Computed values

r2SCAN predicts that a Ho2RuZn3(20-25) slab (R-3m, no. 166) has a work function of 3.33 eV.